Calculated properties

Compound; Symmetry; System; Method; Remark; Substitution energy E_sub [eV]
A15 Nb3Si; -; nickel replacing niobium (Ni_Nb), substituted fraction x = 1/24; SCAN+rVV10; -; 0.0
Sc6IrTe2; #157; tin replacing iridium (Sn_Ir), substituted fraction x = 1/6; r2SCAN meta-GGA; -; 0.9
K2PdF3Cl; Amm2; Cu substituting for Pd, 1 in 4; PET-OMat-S+D3(BJ) (machine-learned potential); -; -0.4
alpha′-Ag3In; -; tantalum replacing silver (Ta_Ag), substituted fraction x = 1/24; r2SCAN meta-GGA; doubtful; 1.4